Simulation summary

Crystal  Functional  Result
Ga_Si at the a-Ti0.50(Si,Ge)0.50/Si0.5Ge0.5 interface (wide sample 3, layer 3, site 1, nearest neighbors: 1 Ge, 3 Si)  r²SCAN (our DFT code, on VASP's structure)  segregation energy relative to the bulk -0.24 eV; ΔSBH for electrons 0.151 eV
As-for-Si substitution in layer 1 of a-Ti0.50Si0.50/Si interface sample 10 (site 2, NN: 2 Ti + 2 Si)  r²SCAN (VASP, relaxed, k points: 4)  segregation energy relative to the bulk -1.10 eV; ΔSBH for electrons -0.035 eV; volume expansion caused by the dopant -2.03 Å³
P for Si in plane 3 (site 2, with 2 Ge and 2 Si as neighbours) at a contact of amorphous Ti0.50(Si,Ge)0.50 on Si0.5Ge0.5, sample 12  HSE06 + SOC  segregation energy relative to the bulk -0.68 eV; ΔSBH for electrons -0.910 eV
Sn-for-Si substitution in layer 1 of a-Ti0.50Si0.50/Si interface sample 1 (site 4, NN: 4 Ti + 3 Si)  HSE06 + SOC  segregation energy relative to the bulk -0.26 eV; ΔSBH for electrons 0.03 eV
sample 1 of the interface between amorphous Ti0.62(Si,Ge)0.38 and the underlying Si0.5Ge0.5 with As-for-Ge substitution in the film (site 7, adjacent to 8 Ti and 1 Si)  r²SCAN (VASP, relaxed, k points: 4)  segregation energy relative to the bulk -1.37 eV; ΔSBH for electrons 0.013 eV; volume expansion caused by the dopant -1.47 Å³
P-doped a-Ti0.50Si0.50/Si contact (sample 1, dopant on Si site 9 in the film, coordination 6 Ti + 3 Si)  HSE06 + SOC  segregation energy relative to the bulk -1.20 eV; ΔSBH for electrons 0.031 eV
sample 20 of the contact of amorphous Ti0.50Si0.50 on silicon with Si replaced by B at plane 5, site 2 (4 Si neighbours)  HSE06 + SOC  segregation energy relative to the bulk -0.43 eV; ΔSBH for electrons 1.362 eV
Ga for Si in the film (site 1, with 2 Ti and 4 Si as neighbours) at a contact of amorphous Ti0.50Si0.50 on Si, sample 6  r²SCAN (our DFT code, on VASP's structure, k points: 4)  segregation energy relative to the bulk -0.89 eV; ΔSBH for electrons 0.086 eV
Sb impurity occupying Si site 1 in atomic plane 1 of an amorphous Ti0.62(Si,Ge)0.38 contact to Si0.5Ge0.5 (sample 3, neighbouring atoms: 3 Ti, 2 Ge and 1 Si)  r²SCAN (VASP, relaxed, cells: 2, spin orbit: False)  segregation energy relative to the bulk -1.48 eV; ΔSBH for electrons 0.008 eV; volume expansion caused by the dopant 7.45 Å³
substitutional Se on Ge site 3 (4 Ti and 3 Si neighbors) in the amorphous Ti0.50(Si,Ge)0.50 contact film on Si0.5Ge0.5 (wide sample 3)  HSE06 + SOC  segregation energy relative to the bulk -2.02 eV; ΔSBH for electrons -0.025 eV
Se_Si impurity at film site 8 in wide sample 10 of the Si/a-Ti0.50Si0.50 interface (local coordination 5 Ti + 4 Si)  HSE06 + SOC  segregation energy relative to the bulk -1.41 eV; ΔSBH for electrons -0.006 eV
In_Si impurity at film site 10 in wide sample 6 of the Si/a-Ti0.50Si0.50 interface (local coordination 5 Ti + 3 Si)  r²SCAN (our DFT code, unrelaxed, spin orbit: False)  segregation energy relative to the bulk -0.35 eV; ΔSBH for electrons 0.012 eV
Sb for Si in plane 3 (site 4, with 4 Si as neighbours) at a contact of amorphous Ti0.50Si0.50 on Si, sample 14  PET-MAD (a learned potential, unrelaxed)  segregation energy relative to the bulk -0.31 eV
B-on-Ge defect in atomic layer 5 (site 3, next to 1 Ge and 3 Si atoms) of the Si0.5Ge0.5/amorphous Ti0.50(Si,Ge)0.50 junction, sample 4  r²SCAN (VASP, unrelaxed, k points: 4)  segregation energy relative to the bulk -0.2 eV; ΔSBH for electrons 0.756 eV